Simulation summary

| Formula | Symmetry | Case | Theory | Remark | Result |
|---|---|---|---|---|---|
| Pd2CuAl3 | P-3m1 | - | GGA-PBEsol | - | DOS within ~0.4 eV of E$_F$ 0.236 states/eV per atom |
| tetragonal Al$_{11}$Ti$_4$Zn | P4mm | Ga substitutional on Al (site 6 of 7), doped with 9.09% gallium | r²SCAN | - | DOS within ~0.4 eV of E$_F$ 0.329 states/eV per atom |
| PtAg5 | P-6m2 | Cu substituting for Ag (site 2 of 3), 1 in 20 | GGA-PBEsol | - | substitutional energy 0.30 eV |
| monoclinic Cs$_2$KRbSe$_5$Te | Cm | - | r²SCAN | - | formation enthalpy -0.99 eV atom⁻¹ |
| Li2Si3GeAs6 | P1 | - | HSE | - | formation enthalpy -0.24 eV atom⁻¹ |
| Ba2AgIn3Sn4 | P-4m2 | neutral Ag-on-In antisite (5-fold site), 30-atom cell, from the pure elements | BEEF-vdW | doubtful: it includes the strain energy of another functional's geometry | formation enthalpy -0.58 eV |
| HfZrW4O16 | C2/m | - | r2SCAN+D3(BJ) | doubtful | directionally averaged hole effective mass (harmonic mean) 3.703 m0 |
| monoclinic O$_4$TiW | C2/m | - | HSE | - | calculated band gap E$_g$ 0.00 eV |